Relaxed structures from a DFT study of Ni3Al (Pm-3m); L12 structure, in tension along [110]

They can include metastable forms, forms that only their symmetry keeps from distorting, and reference structures, such as a clean host or a free molecule. Many lattices were held, and may come from another functional.

The crystal (Ni3Al, net moment 0.7 μB), relaxed in PBEsol with its tensile strain held at 1% and its other strains free:
{"group": "Cmmm", "cell": {"a": 4.985, "b": 5.031, "c": 3.497}, "sites": [["Al", "2a", 0, 0, 0], ["Ni", "2b", 0, 0.5, 0], ["Ni", "4f", 0.25, 0.25, 0.5]]}

The crystal (Ni3Al, net moment 0.7 μB), relaxed in PBEsol with its tensile strain held at 2.5% and its other strains free:
{"group": "Cmmm", "cell": {"a": 4.996, "b": 5.106, "c": 3.458}, "sites": [["Al", "2a", 0, 0, 0], ["Ni", "2b", 0, 0.5, 0], ["Ni", "4f", 0.25, 0.25, 0.5]]}

The crystal (Ni3Al, net moment 0.6 μB), relaxed in PBEsol with its tensile strain held at 5% and its other strains free:
{"group": "Cmmm", "cell": {"a": 5.016, "b": 5.23, "c": 3.384}, "sites": [["Al", "2a", 0, 0, 0], ["Ni", "2b", 0, 0.5, 0], ["Ni", "4f", 0.25, 0.25, 0.5]]}

The crystal (Ni3Al, net moment 0.5 μB), relaxed in PBEsol with its tensile strain held at 6.25% and its other strains free:
{"group": "Cmmm", "cell": {"a": 5.034, "b": 5.292, "c": 3.34}, "sites": [["Al", "2a", 0, 0, 0], ["Ni", "2b", 0, 0.5, 0], ["Ni", "4f", 0.25, 0.25, 0.5]]}

The crystal (Ni3Al), relaxed in PBEsol with its tensile strain held at 10% and its other strains free:
{"group": "Cmmm", "cell": {"a": 5.093, "b": 5.479, "c": 3.193}, "sites": [["Al", "2a", 0, 0, 0], ["Ni", "2b", 0, 0.5, 0], ["Ni", "4f", 0.25, 0.25, 0.5]]}

The crystal (Ni3Al, net moment 0.4 μB), relaxed in PBEsol with its tensile strain held at 7.5% and its other strains free:
{"group": "Cmmm", "cell": {"a": 5.05, "b": 5.355, "c": 3.293}, "sites": [["Al", "2a", 0, 0, 0], ["Ni", "2b", 0, 0.5, 0], ["Ni", "4f", 0.25, 0.25, 0.5]]}

The crystal (Ni3Al, net moment 0.9 μB), relaxed in r2SCAN with its tensile strain held at 1% and its other strains free:
{"group": "Cmmm", "cell": {"a": 4.99, "b": 5.033, "c": 3.498}, "sites": [["Al", "2a", 0, 0, 0], ["Ni", "2b", 0, 0.5, 0], ["Ni", "4f", 0.25, 0.25, 0.5]]}

The crystal (Ni3Al, net moment 0.9 μB), relaxed in r2SCAN with its tensile strain held at 2.5% and its other strains free:
{"group": "Cmmm", "cell": {"a": 5.002, "b": 5.108, "c": 3.46}, "sites": [["Al", "2a", 0, 0, 0], ["Ni", "2b", 0, 0.5, 0], ["Ni", "4f", 0.25, 0.25, 0.5]]}

The crystal (Ni3Al, net moment 0.9 μB), relaxed in r2SCAN with its tensile strain held at 5% and its other strains free:
{"group": "Cmmm", "cell": {"a": 5.017, "b": 5.232, "c": 3.397}, "sites": [["Al", "2a", 0, 0, 0], ["Ni", "2b", 0, 0.5, 0], ["Ni", "4f", 0.25, 0.25, 0.5]]}

The crystal (Ni3Al, net moment 0.9 μB), relaxed in r2SCAN with its tensile strain held at 10% and its other strains free:
{"group": "Cmmm", "cell": {"a": 5.064, "b": 5.482, "c": 3.236}, "sites": [["Al", "2a", 0, 0, 0], ["Ni", "2b", 0, 0.5, 0], ["Ni", "4f", 0.25, 0.25, 0.5]]}

The crystal (Ni3Al, net moment 0.9 μB), relaxed in r2SCAN with its tensile strain held at 6.25% and its other strains free:
{"group": "Cmmm", "cell": {"a": 5.025, "b": 5.295, "c": 3.363}, "sites": [["Al", "2a", 0, 0, 0], ["Ni", "2b", 0, 0.5, 0], ["Ni", "4f", 0.25, 0.25, 0.5]]}

The crystal (Ni3Al, net moment 0.9 μB), relaxed in r2SCAN with its tensile strain held at 8.43% and its other strains free:
{"group": "Cmmm", "cell": {"a": 5.047, "b": 5.403, "c": 3.292}, "sites": [["Al", "2a", 0, 0, 0], ["Ni", "2b", 0, 0.5, 0], ["Ni", "4f", 0.25, 0.25, 0.5]]}

The crystal (Ni3Al, net moment 0.9 μB), relaxed in r2SCAN with its tensile strain held at 7.5% and its other strains free:
{"group": "Cmmm", "cell": {"a": 5.036, "b": 5.357, "c": 3.324}, "sites": [["Al", "2a", 0, 0, 0], ["Ni", "2b", 0, 0.5, 0], ["Ni", "4f", 0.25, 0.25, 0.5]]}

The crystal (Ni3Al, net moment 0.9 μB), relaxed in r2SCAN with its tensile strain held at 7.96% and its other strains free:
{"group": "Cmmm", "cell": {"a": 5.041, "b": 5.38, "c": 3.309}, "sites": [["Al", "2a", 0, 0, 0], ["Ni", "2b", 0, 0.5, 0], ["Ni", "4f", 0.25, 0.25, 0.5]]}

The crystal (Ni3Al, net moment 0.8 μB), relaxed in RPBE with its tensile strain held at 1% and its other strains free:
{"group": "Cmmm", "cell": {"a": 5.093, "b": 5.14, "c": 3.575}, "sites": [["Al", "2a", 0, 0, 0], ["Ni", "2b", 0, 0.5, 0], ["Ni", "4f", 0.25, 0.25, 0.5]]}

The crystal (Ni3Al, net moment 0.8 μB), relaxed in RPBE with its tensile strain held at 2.5% and its other strains free:
{"group": "Cmmm", "cell": {"a": 5.103, "b": 5.216, "c": 3.537}, "sites": [["Al", "2a", 0, 0, 0], ["Ni", "2b", 0, 0.5, 0], ["Ni", "4f", 0.25, 0.25, 0.5]]}

The crystal (Ni3Al, net moment 0.8 μB), relaxed in RPBE with its tensile strain held at 5% and its other strains free:
{"group": "Cmmm", "cell": {"a": 5.122, "b": 5.343, "c": 3.469}, "sites": [["Al", "2a", 0, 0, 0], ["Ni", "2b", 0, 0.5, 0], ["Ni", "4f", 0.25, 0.25, 0.5]]}

The crystal (Ni3Al, net moment 0.5 μB), relaxed in RPBE with its tensile strain held at 10% and its other strains free:
{"group": "Cmmm", "cell": {"a": 5.186, "b": 5.598, "c": 3.284}, "sites": [["Al", "2a", 0, 0, 0], ["Ni", "2b", 0, 0.5, 0], ["Ni", "4f", 0.25, 0.25, 0.5]]}

The crystal (Ni3Al, net moment 0.7 μB), relaxed in RPBE with its tensile strain held at 6.25% and its other strains free:
{"group": "Cmmm", "cell": {"a": 5.133, "b": 5.407, "c": 3.429}, "sites": [["Al", "2a", 0, 0, 0], ["Ni", "2b", 0, 0.5, 0], ["Ni", "4f", 0.25, 0.25, 0.5]]}

The crystal (Ni3Al, net moment 0.6 μB), relaxed in RPBE with its tensile strain held at 8.75% and its other strains free:
{"group": "Cmmm", "cell": {"a": 5.166, "b": 5.534, "c": 3.336}, "sites": [["Al", "2a", 0, 0, 0], ["Ni", "2b", 0, 0.5, 0], ["Ni", "4f", 0.25, 0.25, 0.5]]}

The crystal (Ni3Al, net moment 0.7 μB), relaxed in RPBE with its tensile strain held at 7.5% and its other strains free:
{"group": "Cmmm", "cell": {"a": 5.147, "b": 5.47, "c": 3.387}, "sites": [["Al", "2a", 0, 0, 0], ["Ni", "2b", 0, 0.5, 0], ["Ni", "4f", 0.25, 0.25, 0.5]]}
